{"compound": "Ca3CoIn3Sn2", "space_group": "P-62m", "system": "Cd atom occupying a Sn lattice site (CdSn), substitution level 1/6", "method": "DFT (r2SCAN)", "length of lattice vector a [Å]": 7.992, "cell length c [Å]": 3.983, "average distance from the dopant site to its 9 nearest neighbors [Å]": 3.164, "atomic volume change ΔΩ/Ω_0 [%]": -0.334}